Calculated properties

ωB97M-V//ωB97X-D3(BJ) run on gas-phase dissociative electron attachment e⁻ + MoCpCl(CO)2 → MoCl(CO)2 + Cp⁻ (remark: not checked against measurements; a ground state's spin is unsure) finished: thermodynamic threshold (T = 0 K) = 2.19 eV
r2SCAN-D4//ωB97X-D3(BJ) run on gas-phase dissociative ionization e⁻ + TaCl4(NMe2) → TaCl3(NMe2)⁺ + Cl + 2 e⁻ (remark: not checked against measurements) finished: thermodynamic threshold (T = 0 K) = 10.20 eV